Computed values

Task: estimate the r²SCAN+rVV10 result for litharge-type tin monoxide.
Answer: D(E) averaged from about 0.2 eV below to about 0.2 eV above E_F 0.033 states/eV per atom

Q: What does GGA-PBE give for PtNiAl2 (P21) (+1.6% biaxial strain in the (010) plane) (remark: doubtful)?
A: The D(E) averaged from about 0.2 eV below to about 0.2 eV above E_F is 0.230 states/eV per atom.

Task: estimate the r²SCAN+D3(BJ) result for CaZn2PBi (Pmmm).
Answer: D(E) averaged from about 0.2 eV below to about 0.2 eV above E_F 0.174 states/eV per atom

Task: estimate the GGA-PBEsol result for LaRu3Si2 (P6/mmm) (+1.5% biaxial strain parallel to (0001)).
Answer: D(E) averaged from about 0.2 eV below to about 0.2 eV above E_F 0.840 states/eV per atom and E_strain 3.284 meV atom⁻¹

Q: What does GGA-PBEsol give for Sr2ZrRuO6 (Amm2) (under 2 GPa) (remark: doubtful)?
A: The D(E) averaged from about 0.2 eV below to about 0.2 eV above E_F is 0.411 states/eV per atom and the maximum local spin moment is 0.539 μ_B.

Q: What does DFT-LDA give for HfSn (P213)?
A: The D(E) averaged from about 0.2 eV below to about 0.2 eV above E_F is 0.846 states/eV per atom.

Task: estimate the rev-vdW-DF2 result for hcp tantalum (P63/mmc).
Answer: D(E) averaged from about 0.2 eV below to about 0.2 eV above E_F 1.258 states/eV per atom and Fermi velocity averaged over the Fermi surface 5.067 10⁵ m/s

Q: What does optB86b-vdW give for α-ZrSi (Pnma)?
A: The D(E) averaged from about 0.2 eV below to about 0.2 eV above E_F is 0.245 states/eV per atom.